Crystal; Space group; Case; Theory; Result
Al1 Fe2 La1 O6; #123; -; revTPSS; "density of states within about 0.2 eV of the Fermi level 0.410 states/eV per atom; spin polarisation near the Fermi level -39.95 %; largest spin moment on one atom 2.696 μB"
Hg1 Mn1 Zr2; #123; at 7.5 GPa; DFT-PBEsol; "density of states within about 0.2 eV of the Fermi level 0.821 states/eV per atom; mean Fermi velocity 3.295 10⁵ m/s"
Co1 Ga4 Sc5; #123; -; PBEsol+SOC; "density of states within about 0.2 eV of the Fermi level 0.436 states/eV per atom; largest spin moment on one atom 0.784 μB; largest orbital moment on one atom, in size 0.037 μB"
SrScO3; Pm-3m; -; DFT (r2SCAN); density of states within about 0.2 eV of the Fermi level 0.937 states/eV per atom
Co1 Fe3 N4; #215; -; rSCAN; density of states within about 0.2 eV of the Fermi level 0.434 states/eV per atom
Br3 Rb1 Ti1; #194; -1.6% biaxial strain in the (11-20) plane; OFR2; density of states within about 0.2 eV of the Fermi level 0.467 states/eV per atom
Ag5 Ga2; #2; -; DFT-PBEsol; density of states within about 0.2 eV of the Fermi level 0.269 states/eV per atom
Hf2 Nb1 Se2 Te4; #156; -; rev-vdW-DF2; density of states within about 0.2 eV of the Fermi level 0.413 states/eV per atom